[r2SCAN+rVV10] OH-terminated m-ZrO2(-111) (4.5 bridging OH nm⁻²), surface O atom (bonded to H and Zr, and to Hf of the adsorbate; 0.9 Å above the adsorbate-free surface's top heavy atom) beside intact adsorbed Hf(OMe)4, adsorbed at a surface density of 0.75 × 10¹⁴ per cm² (remark: a bond of the surface opens): O-H bond distance = 0.96 Å, O-Zr bond distance = 2.17 Å, O(surface)-Hf(adsorbate) bond distance = 2.20 Å
[r2SCAN+rVV10] clean β-Si3N4(10-10) surface, O atom (bonded to H and C, and to Si of the surface) of intact adsorbed MeOH, adsorbed at a surface density of 0.76 × 10¹⁴ per cm²: O-H bond distance = 0.97 Å, O-C bond distance = 1.48 Å, O(adsorbate)-Si(surface) bond distance = 1.82 Å, height relative to the topmost heavy atom of the surface before adsorption = 2.0 Å
[r2SCAN+rVV10] α-cristobalite SiO2(101) with 4.9 single silanols per nm², surface O atom (bonded to H and Si, and to Hf of the adsorbate; level with the adsorbate-free surface's top heavy atom) beside the adsorbed product of the step O-HfCl3* + Me2NNH2 → O-HfCl2(NHNMe2)* + HCl (earlier: HfCl4 binds at O-H and loses Cl as HCl), coverage 0.61 per nm² (remark: the product may have lower forms): O-H bond distance = 0.97 Å, O-Si bond distance = 1.66 Å, O(surface)-Hf(adsorbate) bond distance = 2.40 Å
[r2SCAN+rVV10] surface-fluorinated bixbyite Y2O3(111) (3.1 F_br/nm²), surface O atom (bonded to H and 3 Y; 0.5 Å below the adsorbate-free surface's top heavy atom) beside reacted HCOOH (split into CHO2 (on Y) and H (on O)), adsorbed at a surface density of 0.52 × 10¹⁴ per cm² (remark: other products may be lower): O-H bond distance = 0.96 Å, minimum O–Y bond length = 2.34 Å, longest O–Y bond length = 2.45 Å
[r2SCAN+rVV10] bare GaAs(110) surface, O atom (bonded to H and C) of intact adsorbed hexafluoroacetylacetone (enol), adsorbed at a surface density of 0.74 × 10¹⁴ per cm²: O-H bond distance = 0.97 Å, O-C bond distance = 1.42 Å, height relative to the topmost heavy atom of the surface before adsorption = 1.1 Å
[r2SCAN+rVV10] amorphous HfO2 with a surface OH density of 6.7 nm⁻², surface O atom (bonded to H and Hf, and to Zr of the adsorbate; 1.5 Å below the adsorbate-free surface's top heavy atom) beside the adsorbed product of the step O-H* + ZrCl4 → O-ZrCl3* + HCl, adsorbed at a surface density of 0.84 × 10¹⁴ per cm² (remark: one small patch, and a learned potential made the glass; the product may have lower forms): O-H bond distance = 0.96 Å, O-Hf bond distance = 2.13 Å, O(surface)-Zr(adsorbate) bond distance = 2.16 Å
[r2SCAN+rVV10] hydroxylated wurtzite ZnO(0001) surface with 5.6 OH per nm² in bridge sites, surface O atom (bonded to H and Zn, and to Si of the adsorbate; donating an H bond to O; 0.6 Å above the adsorbate-free surface's top heavy atom) beside intact adsorbed SiHCl3, adsorbed at a surface density of 0.92 × 10¹⁴ per cm² (remark: the slab has an unscreened polarization field; at best metastable, as a reacted form is lower; a bond of the surface opens): O-H bond distance = 1.01 Å, O-Zn bond distance = 2.05 Å, O(surface)-Si(adsorbate) bond distance = 1.71 Å, H···O distance as donor D in D–H···O = 1.59 Å
[r2SCAN+rVV10] amorphous Al2O3 with a surface OH density of 7.2 nm⁻², surface O atom (bonded to H and 2 Al; donating an H bond to O; 3.4 Å below the adsorbate-free surface's top heavy atom) beside intact adsorbed Hf(MeCp)2Me(OMe), adsorbed at a surface density of 0.45 × 10¹⁴ per cm² (remark: one small patch, and a learned potential made the glass; the surface is metastable, as it has a lower form; a bond of the surface opens): O-H bond distance = 1.00 Å, O-Al bond distance = 1.77 Å, H···O distance as donor D in D–H···O = 1.55 Å
[r2SCAN+rVV10] amorphous InGaZnO4 with a surface OH density of 6.9 nm⁻², surface O atom (bonded to H and Ga, and to In of the adsorbate; donating an H bond to O; 1.5 Å below the adsorbate-free surface's top heavy atom) beside intact adsorbed In(NMe2)3, adsorbed at a surface density of 0.86 × 10¹⁴ per cm² (remark: one small patch, and a learned potential made the glass; the surface is metastable, as it has a lower form): O-H bond distance = 0.98 Å, O-Ga bond distance = 2.02 Å, O(surface)-In(adsorbate) bond distance = 2.09 Å, H···O distance as donor D in D–H···O = 1.96 Å
[r2SCAN+rVV10] bare hexagonal La2O3(0001), surface O atom (bonded to H and 3 La; 0.5 Å above the adsorbate-free surface's top heavy atom) beside reacted EtSH (split into C2H5S (on La) and H (on O)), coverage 0.83 per nm² (remark: other products may be lower): O-H bond distance = 0.96 Å, minimum O–La bond length = 2.58 Å, longest O–La bond length = 2.60 Å
[r2SCAN+rVV10] NH2/H-terminated Si(100)-(2×1) (one of each per dimer, all NH2 on the same side of the dimer row), O atom (in C5H2F6O2; bonded to H and C; accepting an H bond from N, donating an H bond to O) of reacted hexafluoroacetylacetone (enol) (inserted into a surface Si-Si bond), adsorbed at a surface density of 0.85 × 10¹⁴ per cm² (remark: other products may be lower): O-H bond distance = 0.98 Å, O-C bond distance = 1.35 Å, hydrogen-bond distance to the H of the donor N–H group = 2.10 Å, H···O distance as donor D in D–H···O = 1.80 Å, height relative to the topmost heavy atom of the surface before adsorption = 1.7 Å